{"formula": "Hf5ON4", "sg": "I4/m, No. 87", "case": "(1 0 0) facet", "xc": "r2SCAN", "surface formation energy [J m⁻²]": 1.9}
{"formula": "germania (GeO2)", "sg": "I4_1/amd, No. 141", "case": "(1 0 0) facet", "xc": "PBEsol", "surface formation energy [J m⁻²]": 1.0}
{"formula": "ZrSiO", "sg": "P4/nmm, No. 129", "xc": "r2SCAN", "volume [A^3/atom]": 13}
{"formula": "Zr3AlC", "sg": "Cmcm, No. 63", "xc": "r2SCAN", "enthalpy of formation [eV per atom]": -0.7}